Simulation summary

| Compound | Space group | Functional | Remark | Excess enthalpy over a mechanical mixture of Cmc21 Ga₃AsSb₂ and Cmc21 Ga₃AsP₂ [meV per atom] |
|---|---|---|---|---|
| Ga3AsSbP | Cm | B3LYP+D3(BJ)-ATM | doubtful: it includes the strain energy of another functional's geometry | 24.16 |